Computed values

Within DFT-r2SCAN, tetragonal Cu$_{12}$GaGe$_3$ [P4/mmm] is found to have a mean atomic volume of 12 Å³/atom.
Within DFT-r2SCAN, orthorhombic CaAgAl [Pnma] is found to have a mean atomic volume of 22 Å³/atom.